## CuBiO2 (P2_1/m), n-type carriers
r2SCAN+SOC results
remark: The undoped crystal's own electrons and holes change the coefficient by 10 μV/K or more up to 10¹⁸ per cm³ at 900 K, and the second set's often at heavier doping and lower temperature too. Those values hang on the gap, and on giving electrons and holes the same relaxation time. r2SCAN usually makes a gap too narrow. HSE06 gives these bands a gap of 1.75 eV
Seebeck coefficient at 300 K and a carrier concentration of 1e+18 cm⁻³: -400 μV K⁻¹
Seebeck coefficient at 300 K and a carrier concentration of 1e+19 cm⁻³: -210 μV K⁻¹
Seebeck coefficient at 300 K and a carrier concentration of 1e+20 cm⁻³: -68 μV K⁻¹

## Sn2BeMgAs4 (I-4), n-type carriers
r2SCAN+SOC results
remark: The undoped crystal's own electrons and holes change the coefficient by 10 μV/K or more up to 10¹⁸ per cm³ at 900 K, and the second set's often at heavier doping and lower temperature too. Those values hang on the gap, and on giving electrons and holes the same relaxation time. r2SCAN usually makes a gap too narrow. HSE06 gives these bands a gap of 1.20 eV
Seebeck coefficient at 300 K and a carrier concentration of 1e+18 cm⁻³: -378 μV K⁻¹
Seebeck coefficient at 300 K and a carrier concentration of 1e+19 cm⁻³: -193 μV K⁻¹
Seebeck coefficient at 300 K and a carrier concentration of 1e+20 cm⁻³: -65 μV K⁻¹
Seebeck coefficient at 300 K and a carrier concentration of 1e+21 cm⁻³: -36 μV K⁻¹

## BaCa2Sb2 (P-3m1), electrons
HSE06+SOC results
Seebeck coefficient at 300 K and a carrier concentration of 1e+18 cm⁻³: -524 μV K⁻¹
Seebeck coefficient at 300 K and a carrier concentration of 1e+19 cm⁻³: -328 μV K⁻¹
Seebeck coefficient at 300 K and a carrier concentration of 1e+20 cm⁻³: -146 μV K⁻¹
Seebeck coefficient at 300 K and a carrier concentration of 1e+21 cm⁻³: -37 μV K⁻¹

## CaPdB2O6 (R-3), hole carriers
r2SCAN+SOC results
Seebeck coefficient at 300 K and a carrier concentration of 1e+18 cm⁻³: 757 μV K⁻¹
Seebeck coefficient at 300 K and a carrier concentration of 1e+19 cm⁻³: 559 μV K⁻¹
Seebeck coefficient at 300 K and a carrier concentration of 1e+20 cm⁻³: 362 μV K⁻¹
Seebeck coefficient at 300 K and a carrier concentration of 1e+21 cm⁻³: 170 μV K⁻¹